Formula & Space group & System & Functional & Result & lab value \\
\hline
zirconium mononitride & No. 194 & - & r2SCAN meta-GGA & calculated density 7.25 g cm⁻³; cohesive energy of the solid 7.13 eV per atom; total DOS at the Fermi energy 0.252 per eV per atom & ZrN (cubic, Fm-3m): cohesive energy = 7.51 eV per atom (atomization energy from thermochemical data at 298 K); ZrN (fcc, Fm-3m): density = 7.35 g/cm³ \\
Al2SiB2 & P3m1 & - & r2SCAN meta-GGA & calculated density 2.94 g cm⁻³; cohesive energy of the solid 4.73 eV per atom; total DOS at the Fermi energy 0.081 per eV per atom & - \\
Ti$_4$GaC$_3$ MAX phase & - & - & r²SCAN, harmonic & maximum phonon energy ħω_max (r²SCAN) 722 cm-1; lowest cell-doubling phonon frequency (r2SCAN, negative if imaginary) 37 cm-1; upper-to-lower edge frequency ratio of the lowest phonon band gap (r2SCAN, 1 if no gap) 1.02; harmonic vibrational heat capacity per unit volume at 298 K calculated with r2SCAN 2.55 MJ/(m³·K) & - \\
Nb$_5$Te$_4$ & No. 87 & - & r2SCAN meta-GGA & heat of formation -0.44 eV per atom & - \\
TaBe$_3$ & No. 166 & spin-orbit: if heavy & the Boltzmann equation for a metal (on r²SCAN's electron-phonon coupling, with PBEsol's spin-orbit correction) & intrinsic (phonon-limited) resistivity ρ$_e$-ph at T = 300 K (r²SCAN plus SOC correction, if any) 22.96 μΩ cm; phonon-limited resistivity at 300 K along the most conductive direction (r2SCAN, with any spin-orbit correction) 21.06 μΩ cm; r2SCAN electrical resistivity anisotropy ratio (max/min, including any SOC correction) 1.33; electron mean free path λ at 300 K (r2SCAN, with any SOC correction) 8.9 nm; Drude relaxation time at 300 K (r2SCAN, with any spin-orbit correction) 17.5 fs; line resistivity at 8 nm linewidth and 300 K (square cross-section, r2SCAN with any spin-orbit coupling correction) 40.9 μΩ cm & - \\
Na$_2$Li$_2$B$_2$O$_5$ & No. 63 & - & r2SCAN meta-GGA & aa component of the lattice thermal conductivity tensor at 300 K (BTE with r2SCAN force constants) 4.18 W/(m K); b-axis lattice thermal conductivity at 300 K from the Boltzmann transport equation with r2SCAN 2.18 W/(m K); c-axis lattice thermal conductivity at 300 K from the Boltzmann transport equation with r2SCAN 2.18 W/(m K); MFP below which phonons contribute 50% of κ$_{lat}$ at 300 K (r²SCAN, BTE) 3.2 nm; isotopically pure average lattice thermal conductivity at 300 K (r2SCAN, BTE) 2.91 W/(m K); four-phonon (4ph) share of scattering among the phonons responsible for heat transport at 300 K from the Peierls–Boltzmann equation in r2SCAN 29.0 % & - \\
Ba$_3$P & No. 162 & - & r²SCAN+rVV10 & unscreened plasma frequency along a 2.01 eV; ħω_p,b 2.01 eV; ω$_p$ (E ∥ c) 1.76 eV; intraband plasma frequency maximised over crystal directions 2.01 eV & - \\
nitrosyl hexafluorophosphate & No. 198 & - & r²SCAN+rVV10 & calculated density 2.67 g cm⁻³; energy relative to competing phases 15 meV per atom; cohesive energy of the solid 3.96 eV per atom & - \\
In$_2$GeS & No. 122 & - & r²SCAN+rVV10 & aa component of the lattice thermal conductivity tensor at 300 K (BTE with r2SCAN force constants) 8.55 W/(m K); b-axis lattice thermal conductivity at 300 K from the Boltzmann transport equation with r2SCAN 8.55 W/(m K); c-axis lattice thermal conductivity at 300 K from the Boltzmann transport equation with r2SCAN 7.91 W/(m K); MFP below which phonons contribute 50% of κ$_{lat}$ at 300 K (r²SCAN, BTE) 115.8 nm; isotopically pure average lattice thermal conductivity at 300 K (r2SCAN, BTE) 8.44 W/(m K); four-phonon (4ph) share of scattering among the phonons responsible for heat transport at 300 K from the Peierls–Boltzmann equation in r2SCAN 23.6 % & - \\
NaIrO2 & R-3m & - & r2SCAN meta-GGA & calculated density 9.29 g cm⁻³; energy relative to competing phases 58 meV per atom; cohesive energy of the solid 4.62 eV per atom & - \\
Na5Sr6Mg7 & P-3m1 & - & r²SCAN, quasi-harmonic to first order & mean linear thermal expansion coefficient at 300 K from r2SCAN 27.3 ppm/K; average Grüneisen parameter at 300 K (r2SCAN) 1.21; α$_V$ B$_T$ (300 K, r²SCAN) 1.39 MPa/K & - \\
magnesium difluoride & No. 62 & - & r²SCAN+U & heat of formation -3.79 eV per atom & MgF2 (P42/mnm): formation enthalpy = -1113 kJ/mol (298 K) \\
Mg$_2$PbAs$_2$ & No. 164 & - & evGW0 from r²SCAN & minimum direct band gap (evGW0) 1.09 eV & - \\
GaAl$_3$S$_6$ & No. 7 & - & time-dependent r²SCAN & energy loss at the strongest EEL peak by time-dependent density functional theory 18.7 eV & - \\
BaCa$_2$Bi$_3$ & No. 123 & - & rev-vdW-DF2 & computed band gap 0.00 eV & - \\
Ca$_2$PtInGaAs$_3$(11$\bar{2}$0) surface & No. 187 & - & r²SCAN+rVV10 & surface formation energy 1.02 J/m² & - \\
NbOCl & No. 160 & - & r²SCAN+rVV10 & computed band gap 0.77 eV & - \\
Ru2Te2SeS & P21 & - & optB86b-vdW & heat of formation -0.37 eV per atom & - \\
calcite-type gallium orthoborate & No. 167 & temperature: 300 & Boltzmann equation in r²SCAN & directionally averaged lattice thermal conductivity κ$_L$ at 300 K from the r2SCAN phonon BTE 17.14 W/(m K); smallest principal value of the lattice thermal conductivity tensor at 300 K calculated with the r²SCAN functional 16.9 W/(m K); ratio of largest to smallest principal lattice thermal conductivity at 300 K from the phonon Boltzmann equation at the r²SCAN level 1.03; mean relative spectral width of the phonon modes at 300 K from Boltzmann transport theory at the r²SCAN level 1.09 %; relative coherence contribution to the lattice thermal conductivity at 300 K (BTE, r2SCAN) 2.10 % & - \\
aluminium arsenide & No. 186 & temperature: 300 & Boltzmann equation in r²SCAN & mean phonon thermal conductivity at 300 K calculated with the r2SCAN functional 77.2 W/(m K); 300 K lattice thermal conductivity (LTC) in the lowest-κ direction from r2SCAN Boltzmann transport calculations 68.09 W/(m K); ratio of largest to smallest principal lattice thermal conductivity at 300 K from the phonon Boltzmann equation at the r²SCAN level 1.20; mean relative spectral width of the phonon modes at 300 K from Boltzmann transport theory at the r²SCAN level 0.28 %; relative coherence contribution to the lattice thermal conductivity at 300 K (BTE, r2SCAN) 0.12 % & AlAs (zincblende, F-43m): thermal conductivity = 0.8 W/(cm K) \\
FePtO$_2$ & No. 166 & - & r²SCAN+U & incompressibility 200 GPa & - \\
Lu$_2$ZnS$_4$ & No. 227 & - & r²SCAN+rVV10 & modulus of elasticity in shear 35 GPa; Young's modulus of elasticity 91 GPa & - \\
KAg$_3$Sn$_4$Si$_6$As$_{12}$ & No. 160 & temperature: 300, mass of: K, mass: 85.5 & Boltzmann equation in r²SCAN+rVV10, with K's mass set to 85.5 & r2SCAN Boltzmann-transport lattice thermal conductivity κ$_{lat}$ at 300 K, averaged over x, y and z, with the mass of one element artificially changed 0.91 W/(m K); phonon thermal conductivity κ$_{ph}$ in the highest-κ direction at 300 K, from the Boltzmann equation with r2SCAN and a modified mass for one element 0.91 W/(m K); lattice thermal conductivity along the least conductive direction at 300 K (BTE, r2SCAN, one element's atomic mass modified) 0.90 W/(m K); lattice thermal conductivity anisotropy κ$_{max}$/κ$_{min}$ at 300 K with one element's mass changed (BTE, r2SCAN) 1.01; isotopically pure average lattice thermal conductivity at 300 K (r2SCAN, BTE, one element's mass changed) 0.92 W/(m K); mean fractional linewidth ⟨Γ/ω⟩ at T = 300 K from the phonon BTE (r2SCAN, one element assigned a different mass) 1.48 % & - \\
InV$_7$O$_{18}$ & No. 1 & temperature: 300 & Boltzmann equation in PET-OMat, on a structure that the potential relaxed and DFT didn't & average κ$_L$ at 300 K (MLIP, BTE) 0.79 W/(m K); lattice thermal conductivity along the most conductive direction at 300 K from the Boltzmann transport equation with a machine-learned potential 0.96 W/(m K); lowest directional lattice thermal conductivity at 300 K from the Boltzmann transport equation with a machine-learning interatomic potential 0.61 W/(m K); highest-to-lowest directional ratio of lattice thermal conductivity κ$_l$ at 300 K obtained by solving the BTE with a machine learning potential (MLP) 1.56; orientation-averaged phonon thermal conductivity at 300 K excluding phonon-isotope scattering (BTE with MLIP force constants) 0.79 W/(m K); MLIP-predicted mean relative line width of the phonon modes at 300 K from the Peierls-Boltzmann equation 7.65 % & - \\